{"compound": "the gas-phase reaction HfF4(NH2Me) → HfF4 + MeNH2", "method": "a collision-limit estimate on r²SCAN-D4//PBE0-D3(BJ)", "remark": "not checked against measurements", "log10 of an upper bound on the high-pressure rate constant in s⁻¹ at 200 °C": 5.5, "log10 of an upper bound on the high-pressure rate constant in s⁻¹ at 300 °C": 7.6, "log10 of an upper bound on the high-pressure rate constant in s⁻¹ at 400 °C": 9.1}
{"compound": "gas-phase reaction Ti(OH) → Ti + OH", "method": "a collision-limit estimate on CCSD(T)//PBE0-D3(BJ)", "remark": "not checked against measurements; a ground state's spin is unsure", "log10 of an upper bound on the high-pressure rate constant in s⁻¹ at 200 °C": -30.6, "log10 of an upper bound on the high-pressure rate constant in s⁻¹ at 300 °C": -22.5, "log10 of an upper bound on the high-pressure rate constant in s⁻¹ at 400 °C": -16.9}
{"compound": "gas-phase reaction TaF4(OtBu) → TaF4 + OtBu", "method": "a collision-limit estimate on CCSD(T)//PBE0-D3(BJ)", "remark": "not checked against measurements", "log10 of an upper bound on the high-pressure rate constant in s⁻¹ at 200 °C": -32.8, "log10 of an upper bound on the high-pressure rate constant in s⁻¹ at 300 °C": -23.6, "log10 of an upper bound on the high-pressure rate constant in s⁻¹ at 400 °C": -17.2}
{"compound": "gas-phase reaction Ag(hfac)(PF3) → Ag(hfac) + PF3", "system": "hfac: hexafluoroacetylacetonato", "method": "a collision-limit estimate on PBE0-D3(BJ)", "remark": "not checked against measurements", "log10 of an upper bound on the high-pressure rate constant in s⁻¹ at 200 °C": 6.3, "log10 of an upper bound on the high-pressure rate constant in s⁻¹ at 300 °C": 8.4, "log10 of an upper bound on the high-pressure rate constant in s⁻¹ at 400 °C": 9.8}
{"compound": "gas-phase reaction HfCp2I2 → HfCp2I + I", "method": "a collision-limit estimate on r²SCAN-D4//PBE0-D3(BJ)", "remark": "not checked against measurements", "log10 of an upper bound on the high-pressure rate constant in s⁻¹ at 200 °C": -15.4, "log10 of an upper bound on the high-pressure rate constant in s⁻¹ at 300 °C": -9.8, "log10 of an upper bound on the high-pressure rate constant in s⁻¹ at 400 °C": -5.8}
{"compound": "gas-phase reaction SnH2(NH3) → SnH2 + NH3", "method": "a collision-limit estimate on ωB97M-V//PBE0-D3(BJ)", "remark": "not checked against measurements", "log10 of an upper bound on the high-pressure rate constant in s⁻¹ at 200 °C": 7.5, "log10 of an upper bound on the high-pressure rate constant in s⁻¹ at 300 °C": 9.0, "log10 of an upper bound on the high-pressure rate constant in s⁻¹ at 400 °C": 10.1}
{"compound": "the gas-phase reaction [MoF4]2 → 2 MoF4", "method": "a collision-limit estimate on PBE0-D3(BJ)", "remark": "not checked against measurements; a ground state's spin is unsure", "log10 of an upper bound on the high-pressure rate constant in s⁻¹ at 200 °C": 8.8, "log10 of an upper bound on the high-pressure rate constant in s⁻¹ at 300 °C": 10.5, "log10 of an upper bound on the high-pressure rate constant in s⁻¹ at 400 °C": 11.6}
{"compound": "gas-phase reaction MnH(CO)5 → MnH(CO)4 + CO", "method": "a collision-limit estimate on ωB97M(2)//PBE0-D3(BJ)", "remark": "not checked against measurements", "log10 of an upper bound on the high-pressure rate constant in s⁻¹ at 200 °C": -4.8, "log10 of an upper bound on the high-pressure rate constant in s⁻¹ at 300 °C": -0.7, "log10 of an upper bound on the high-pressure rate constant in s⁻¹ at 400 °C": 2.2}